Simulation summary

| formula | space group | case | functional | remark | result |
|---|---|---|---|---|---|
| Al5Y | P4/mmm | - | LDA | doubtful | mean density of states in a window of roughly ±0.2 eV centred on E<sub>F</sub> 0.465 states/eV per atom |
| L10 ZnPt | P4/mmm | - | HSE06 | - | mean density of states in a window of roughly ±0.2 eV centred on E<sub>F</sub> 0.188 states/eV per atom; average Fermi velocity 12.30 10⁵ m/s |
| NbTiSiGe<sub>3</sub> | C2 | - | r2SCAN | - | mean density of states in a window of roughly ±0.2 eV centred on E<sub>F</sub> 0.314 states/eV per atom; polarization-averaged intraband plasma energy 4.261 eV; ρ<sub>0λ</sub> averaged over transport directions 19.16 10⁻¹⁶ Ω m² |
| PdAg<sub>7</sub> | Fm-3m | - | optB86b-vdW | - | mean density of states in a window of roughly ±0.2 eV centred on E<sub>F</sub> 0.243 states/eV per atom |
| Ag<sub>3</sub>B | P6<sub>3</sub>22 | on the lattice of Pd3B | PBEsol | - | mean density of states in a window of roughly ±0.2 eV centred on E<sub>F</sub> 0.189 states/eV per atom |
| HfPtAl | P6<sub>3</sub>/mmc | on the lattice of TiPtAl | PBEsol | - | mean density of states in a window of roughly ±0.2 eV centred on E<sub>F</sub> 0.459 states/eV per atom |
| Mo<sub>2</sub>CGe | R3m | on the lattice of V2CGe | HSE06 | - | mean density of states in a window of roughly ±0.2 eV centred on E<sub>F</sub> 0.423 states/eV per atom; average Fermi velocity 6.112 10⁵ m/s |
| Ca3ZnAl3In2 | P-62m | - | r2SCAN | - | mean density of states in a window of roughly ±0.2 eV centred on E<sub>F</sub> 0.363 states/eV per atom |
| SmOsGe<sub>3</sub> | I4mm | - | PBEsol+SOC | - | mean density of states in a window of roughly ±0.2 eV centred on E<sub>F</sub> 1.939 states/eV per atom; largest single-site spin moment (m<sub>max</sub>) 5.318 Bohr magnetons; largest single-atom μ<sub>orb</sub> (magnitude) 2.039 Bohr magnetons |
| NbMo<sub>2</sub>Si<sub>6</sub> | C222 | +2% biaxial strain in the (001) plane, other dimensions held | PBEsol | - | mean density of states in a window of roughly ±0.2 eV centred on E<sub>F</sub> 0.288 states/eV per atom; strain energy per atom 15.70 meV per atom; mean in-plane stress (negative in compression) 8.733 GPa |
| CuTlO<sub>2</sub> | R-3m | - | PBEsol | - | mean density of states in a window of roughly ±0.2 eV centred on E<sub>F</sub> 0.676 states/eV per atom; average Fermi velocity 1.516 10⁵ m/s |
| Ta<sub>3</sub>W<sub>4</sub>Nb | Pmm2 | - | r2SCAN | - | mean density of states in a window of roughly ±0.2 eV centred on E<sub>F</sub> 0.864 states/eV per atom |
| Ti2CoAl3 | R-3m | - | r2SCAN | - | mean density of states in a window of roughly ±0.2 eV centred on E<sub>F</sub> 0.853 states/eV per atom |
| NbMoSi2 | P3m1 | on the lattice of NbMoAs2 | LDA | - | mean density of states in a window of roughly ±0.2 eV centred on E<sub>F</sub> 0.685 states/eV per atom |
| Sn<sub>7</sub>Ge | Cm | - | SOGGA | - | mean density of states in a window of roughly ±0.2 eV centred on E<sub>F</sub> 0.086 states/eV per atom |
| NiAsTe | Pmn2<sub>1</sub> | - | TM | - | mean density of states in a window of roughly ±0.2 eV centred on E<sub>F</sub> 0.514 states/eV per atom |
| LaLiBi2 | P4/nmm | - | r2SCAN+SOC | doubtful | mean density of states in a window of roughly ±0.2 eV centred on E<sub>F</sub> 0.231 states/eV per atom |
| Sr2ScO4 | I4/mmm | - | rMS-RPBEl | doubtful: the average over energy may be far from the value at the Fermi level itself, and can even change the other way | mean density of states in a window of roughly ±0.2 eV centred on E<sub>F</sub> 1.235 states/eV per atom |
| LaCu | P63/mmc | on the lattice of LaIr | HSE06 | - | mean density of states in a window of roughly ±0.2 eV centred on E<sub>F</sub> 1.064 states/eV per atom |
| HfZr<sub>2</sub>VN<sub>4</sub> | Pmmm | on the lattice of HfZr2TiN4 | PBEsol | - | mean density of states in a window of roughly ±0.2 eV centred on E<sub>F</sub> 0.445 states/eV per atom; spin polarisation near the Fermi level 18.59 % |
| Ta2VCo2Ni | C2/m | - | r2SCAN+rVV10 | - | mean density of states in a window of roughly ±0.2 eV centred on E<sub>F</sub> 0.941 states/eV per atom |
| Mn4Al3Si | P4/mmm | +2.25% biaxial strain in the (001) plane, other dimensions held | LDA | - | mean density of states in a window of roughly ±0.2 eV centred on E<sub>F</sub> 0.913 states/eV per atom; spin polarisation near the Fermi level -59.04 %; largest single-site spin moment (m<sub>max</sub>) 1.872 Bohr magnetons |
| Sc2TiPd3 | Cmmm | - | PBEsol | - | mean density of states in a window of roughly ±0.2 eV centred on E<sub>F</sub> 0.912 states/eV per atom |
| WAg<sub>5</sub> | R32 | - | r2SCAN | doubtful: the cells may be in different spin or electronic states, so their differences needn't come from the stated change | mean density of states in a window of roughly ±0.2 eV centred on E<sub>F</sub> 0.918 states/eV per atom; polarization-averaged intraband plasma energy 2.694 eV; intraband plasma frequency ω<sub>p</sub> (E ∥ ab) 2.352 eV; Drude ħω_p (c-axis component) 3.273 eV; ρ<sub>0λ</sub> averaged over transport directions 15.56 10⁻¹⁶ Ω m²; in-plane ρ<sub>0</sub> × λ (⊥ c) 20.75 10⁻¹⁶ Ω m² |